At the DFT (r2SCAN) level, ZrF [P4₂/mmc] shows a density of states within about 0.4 eV of the Fermi energy of 0.720 states/eV per atom.

At the DFT (LDA) level, the V(Al)[0] defect in La₂AlSi [Pmc2₁] (simulation box of 32 atoms) shows a density of states within about 0.4 eV of the Fermi energy of 0.950 states/eV per atom.

According to rev-vdW-DF2, Ag3Al5 [P2/m] has a density of states within about 0.4 eV of the Fermi energy of 0.307 states/eV per atom.

According to DFT (PBEsol), Nb₃CoRh₂ [C2/m] has a density of states within about 0.4 eV of the Fermi energy of 1.007 states/eV per atom and a mixing energy relative to NbRh and NbCo in the P2/m structure of 22.00 meV atom⁻¹.

According to hybrid DFT (HSE06), Zr8ZnO9 [P1] (middle pair) has a density of states within about 0.4 eV of the Fermi energy of 0.203 states/eV per atom.

At the r2SCAN+D3(BJ)-ATM level, vanadium substituting for Ti in δ′-Ti₂N (25% V-doped) shows a density of states within about 0.4 eV of the Fermi energy of 0.526 states/eV per atom.

According to rev-vdW-DF2, Ta₇Se₁₂ [C2/m] has a density of states within about 0.4 eV of the Fermi energy of 0.505 states/eV per atom.

At the DFT (PBEsol) level, YRu₄P₂ [P4₂/mnm] shows a density of states within about 0.4 eV of the Fermi energy of 0.755 states/eV per atom.

According to DFT (PBEsol), HfZr₃NbN₅ [I4mm] (remark: doubtful) has a density of states within about 0.4 eV of the Fermi energy of 0.358 states/eV per atom.

At the DFT (r2SCAN) level, the In(Ni) defect in B2 NiMn (site fraction 1/16) shows a density of states within about 0.4 eV of the Fermi energy of 0.491 states/eV per atom, a spin polarization near the Fermi level of -36.60 % and a largest local magnetic moment (spin contribution) of 3.903 μB.

At the SG4 level, a neutral Sb vacancy in Ca4GaSb [P4/mmm] (24-atom cell) shows a density of states within about 0.4 eV of the Fermi energy of 0.504 states/eV per atom.

According to DFT (PBEsol), CeMnSi [P4/nmm] has a density of states within about 0.4 eV of the Fermi energy of 1.982 states/eV per atom.

At the DFT (r2SCAN) level, the V(La)[0] defect in LaNiGe [P6₃/mmc] (simulation box of 24 atoms) shows a density of states within about 0.4 eV of the Fermi energy of 0.923 states/eV per atom.

At the hybrid DFT (HSE06) level, Sr₃Zn₁₁ [Immm] shows a density of states within about 0.4 eV of the Fermi energy of 0.346 states/eV per atom.

According to r2SCAN+D3(BJ), the Mo(Ta) defect in SrTa₂Nb₂O₆ [P4/mmm] (site fraction 1/6) has a density of states within about 0.4 eV of the Fermi energy of 0.190 states/eV per atom, a spin polarization near the Fermi level of -7.24 %, a cell spin magnetic moment of 1.081 μB and a largest local magnetic moment (spin contribution) of 0.760 μB.

At the v2-sregTM level, the V(Cd)[0] defect (site 4 of 4) in Cd₄SnS₄Se [Cm] (simulation box of 30 atoms) shows a density of states within about 0.4 eV of the Fermi energy of 0.150 states/eV per atom.